[r2SCAN+rVV10] Ca and Si co-doped wurtzite GaN (16.7% and 16.7% of cation sites, respectively), (0001)-oriented film at +2% biaxial strain, single Ga32Ca8Si8N48 special quasirandom structure (remark: not checked against measurements): piezoelectrically stiffened longitudinal sound velocity along the c axis = 7.48 km s⁻¹
[DFT-LDA] wurtzite-type GaN containing 2.08 at.% substitutional arsenic on an anion basis, Ga48N47As supercell, zero stress (remark: not checked against measurements): piezoelectrically stiffened longitudinal sound velocity along the c axis = 8.03 km s⁻¹
[r2SCAN+rVV10] Ca and Hf co-doped wurtzite GaN (8.33% and 8.33% of cation sites, respectively), zero external stress, random alloy modelled by one Ga40Ca4Hf4N48 SQS (remark: not checked against measurements): piezoelectrically stiffened longitudinal sound velocity along the c axis = 7.07 km s⁻¹
[DFT-LDA] wurtzite AlN in which Be replaces 12.5% of the cations and 4.17% of the N sites are left vacant for charge compensation, zero external stress, random alloy modelled by one Al42Be6N46 SQS: piezoelectrically stiffened longitudinal sound velocity along the c axis = 10.70 km s⁻¹
[DFT-LDA] Li and Al co-doped wurtzite ZnO (8.33% and 8.33% of cation sites, respectively), zero external stress, random alloy modelled by one Zn40Li4Al4O48 SQS (remark: not checked against measurements): piezoelectrically stiffened longitudinal sound velocity along the c axis = 6.40 km s⁻¹
[r²SCAN] wurtzite-type Zn0.67Mg0.33O containing 2.08 at.% substitutional sulfur on an anion basis, zero external stress, random alloy modelled by one Zn32Mg16O47S SQS (remark: not checked against measurements): piezoelectrically stiffened longitudinal sound velocity along the c axis = 6.81 km s⁻¹
[r²SCAN] wurtzite-type AlN with boron substituted on 16.7% of the cation sites, (0001)-oriented film at +1% biaxial strain, single Al40B8N48 special quasirandom structure (remark: not checked against measurements): piezoelectrically stiffened longitudinal sound velocity along the c axis = 11.12 km s⁻¹
[r²SCAN] wurtzite-type AlN with yttrium substituted on 33.3% of the cation sites, zero external stress, random alloy modelled by one Al32Y16N48 SQS: piezoelectrically stiffened longitudinal sound velocity along the c axis = 8.01 km s⁻¹
[r²SCAN] Mg and W co-doped wurtzite GaN (6.25% and 2.08% of cation sites, respectively), zero external stress, random alloy modelled by one Ga44Mg3WN48 SQS (remark: not checked against measurements): piezoelectrically stiffened longitudinal sound velocity along the c axis = 7.81 km s⁻¹
[GGA-PBEsol] w-AlN, (0001) epitaxial film, in-plane biaxial strain -1% (remark: not checked against measurements): piezoelectrically stiffened longitudinal sound velocity along the c axis = 11.09 km s⁻¹
[r²SCAN] Mg and W co-doped wurtzite AlN (12.5% and 4.17% of cation sites, respectively), zero external stress, random alloy modelled by one Al40Mg6W2N48 SQS: piezoelectrically stiffened longitudinal sound velocity along the c axis = 9.50 km s⁻¹
[r²SCAN] wurtzite-type Ga0.75Sc0.25N with boron substituted on 12.5% of the cation sites, zero external stress, random alloy modelled by one Ga30Sc12B6N48 SQS (remark: not checked against measurements): piezoelectrically stiffened longitudinal sound velocity along the c axis = 7.44 km s⁻¹
[GGA-PBEsol] wurtzite Al0.75Sc0.25N:O with 6.25% anion-site substitution and 2.08% of cation sites vacant for charge compensation, (0001)-oriented film at +2% biaxial strain, single Al35Sc12N45O3 special quasirandom structure (remark: not checked against measurements): piezoelectrically stiffened longitudinal sound velocity along the c axis = 8.58 km s⁻¹
[r²SCAN] wurtzite-type Ga0.75Sc0.25N with yttrium substituted on 2.08% of the cation sites, zero external stress, random alloy modelled by one Ga35Sc12YN48 SQS (remark: not checked against measurements): piezoelectrically stiffened longitudinal sound velocity along the c axis = 7.25 km s⁻¹
[r²SCAN] wurtzite Al0.67Sc0.33N with Y on 8.33% of the cation sites, (0001) film at 0% biaxial strain, one quasi-random Al28Sc16Y4N48 cell (remark: not checked against measurements): piezoelectrically stiffened longitudinal sound velocity along the c axis = 8.32 km s⁻¹
[r²SCAN] Ca and Ti co-doped wurtzite AlN (16.7% and 16.7% of cation sites, respectively), (0001)-oriented film at +3% biaxial strain, single Al32Ca8Ti8N48 special quasirandom structure (remark: not checked against measurements): piezoelectrically stiffened longitudinal sound velocity along the c axis = 8.38 km s⁻¹
[HSE] wurtzite-type ZnO containing 4.17 at.% substitutional selenium on an anion basis, Zn48O46Se2 supercell, zero stress (remark: not checked against measurements): piezoelectrically stiffened longitudinal sound velocity along the c axis = 6.37 km s⁻¹
[r²SCAN] wurtzite-type AlN containing Zr at 18.8% of cation sites and charge-balancing cation vacancies at 6.25% of cation sites, zero external stress, random alloy modelled by one Al36Zr9N48 SQS: piezoelectrically stiffened longitudinal sound velocity along the c axis = 8.60 km s⁻¹
[HSE] wurtzite-type ZnO with cadmium substituted on 8.33% of the cation sites, zero external stress, random alloy modelled by one Zn44Cd4O48 SQS (remark: not checked against measurements): piezoelectrically stiffened longitudinal sound velocity along the c axis = 6.23 km s⁻¹
[r²SCAN] wurtzite Al0.75Sc0.25N with 8.33% Zn on the cation sublattice and 8.33% O on the anion sublattice, zero external stress, random alloy modelled by one Al32Sc12Zn4N44O4 SQS: piezoelectrically stiffened longitudinal sound velocity along the c axis = 8.88 km s⁻¹
[GGA-PBEsol] wurtzite-type AlN containing Si at 6.25% of cation sites and charge-balancing cation vacancies at 2.08% of cation sites, (0001)-oriented film at 0% biaxial strain, single Al44Si3N48 special quasirandom structure (remark: not checked against measurements): piezoelectrically stiffened longitudinal sound velocity along the c axis = 10.71 km s⁻¹
[GGA-PBEsol] Ca and V co-doped wurtzite AlN (4.17% and 2.08% of cation sites, respectively), zero external stress, random alloy modelled by one Al45Ca2VN48 SQS: piezoelectrically stiffened longitudinal sound velocity along the c axis = 10.27 km s⁻¹
[GGA-PBEsol] wurtzite-type AlN with gadolinium substituted on 33.3% of the cation sites, (0001)-oriented film at +2% biaxial strain, single Al32Gd16N48 special quasirandom structure (remark: not checked against measurements): piezoelectrically stiffened longitudinal sound velocity along the c axis = 6.65 km s⁻¹
[r²SCAN] hexagonal wurtzite AlN containing yttrium on 16.7% of cation sites, arranged as whole columns along [0001], Al40Y8N48 supercell, zero stress: piezoelectrically stiffened longitudinal sound velocity along the c axis = 9.69 km s⁻¹